Calculated properties

r²SCAN gives H interstitial in amorphous In-W-Zn-O (In:W:Zn = 3:1:2) (155-atom cell, configuration 4, Fermi energy at the conduction band edge, ½H2 reference) (remark: a learned potential made the glass; not checked against measurements; includes a lasting rearrangement of the glass) a minimum E_form over sites (q = -1, hydroxyl next to 2 trapped electrons) of -0.18 eV.

HSE06 (relaxed in HSE06) predicts that H interstitial in amorphous In-Hf-Zn-O (In:Hf:Zn = 3:1:2) (145-atom cell, configuration 2, Fermi energy at the conduction band edge, ½H2 reference) (remark: a learned potential made the glass; not checked against measurements) has a formation energy at the most stable site in charge state +1 of -0.74 eV, an E_form at the most stable site (q = -1, hydride only for q = -1) of 0.60 eV and a minimum E_form over sites (q = -1, hydroxyl next to 2 trapped electrons) of 0.42 eV.